Calculated properties

When Nb on Zr's site next to Si on Zr's site in monoclinic ZrO2 in P21/c (charge 0, spin 1/2, about C1 symmetry, nucleus: Zr with 7 O at 2.03 to 2.31 Å, 3.94 Å from the atom with the most spin) is calculated with DD-PBE0 on HSE06 geometries (remark: hardly checked against measurements for such a metal; the isotropic part lacks core polarization), the axial hyperfine parameter b of ⁹¹Zr (defined by A∥ = a + 2b) is -0.59 MHz.
We ran PBEsol on HSE06 geometries on Mg_Hf-La_Hf in HfO4Zr in Pc, No. 7 (polar orthorhombic phase, Hf and Zr in alternate (001) planes, charge 0, spin 1/2, about C1 symmetry, nucleus: Zr with 7 O at 2.04 to 2.30 Å, 2.1 Å from the atom with the most spin) (remark: a lower, rearranged state exists; the isotropic part lacks core polarization) and found that its axial hyperfine parameter b of ⁹¹Zr (defined by A∥ = a + 2b) is 0.42 MHz.
We ran DD-PBE0 on HSE06 geometries on N_O-La_Zr in zircon (O4SiZr) (charge 0, spin 1, about Cs symmetry, nucleus: Zr with 7 O at 2.05 to 2.30 Å and 1 N at 2.29 Å, 2.29 Å from the atom with the most spin) (remark: the ground state is unsure; the isotropic part lacks core polarization) and found that its axial hyperfine parameter b of ⁹¹Zr (defined by A∥ = a + 2b) is 0.59 MHz.